| crystal | system | theory | remark | 298 K enthalpy referenced to the isolated reactants [kJ mol⁻¹] |
|---|---|---|---|---|
| intermediate in the insertion RhCl(CO)2(g) + SiH2(g) → Rh(SiH2Cl)(CO)2(g) | singlet spin state, has both the bonds the reaction breaks and those it forms, lies off the path | r²SCAN-D4//ωB97X-D3(BJ) | not checked against measurements | -235.6 |
| intermediate in the gas-phase exchange of ligands between B(CH3)3 and Zn(C2H5)2 to give B(CH2CH3)(CH3)2 and Zn(C2H5)(CH3) | singlet state, after bond formation but before bond cleavage | r²SCAN-D4//ωB97X-D3(BJ) | not checked against measurements | -4.0 |